Computed values

[hybrid DFT (HSE06)] orthorhombic K3H2F [Immm, orthorhombic], Se(F) defect, 1 out of 5: substitutional energy = 5.1 eV
[DFT-LDA] triclinic Pb3Cd4S5Se2 [P1, triclinic], Sn(Pb) defect (site 3 of 3), 1 out of 6 (remark: doubtful: it includes the strain energy of another functional's geometry): substitutional energy = 0.2 eV
[DFT (r2SCAN)] In5AlP4As2 [Pm], Se substituting for P (site 3 of 4), 1 in 16 (remark: doubtful): substitutional energy = 0.2 eV
[DFT (r2SCAN)] tetragonal AgInSnTe4 [I-4, tetragonal], Pb(Sn) defect, 1 out of 5: substitutional energy = 0.4 eV
[PET-OMat-S (machine-learned potential)] LaPd [Pnma], Au substituting for Pd, 1 in 16: substitutional energy = 0.0 eV
[BEEF-vdW] orthorhombic AgSn5Sb4 [Fmmm, orthorhombic], In(Sn) defect (next to 1 Ag and 5 Sb), 1 out of 15 (remark: doubtful: it includes the strain energy of another functional's geometry): substitutional energy = 0.0 eV
[MACE-MPA-0 (machine-learned potential)] Ni9Ge2As [P4/mmm], In substituting for Ge, 1 in 8: substitutional energy = 1.0 eV
[hybrid DFT (HSE06)] cubic MgPtCuIn [F-43m, cubic], Pd(Cu) defect, 1 out of 8: substitutional energy = -1.2 eV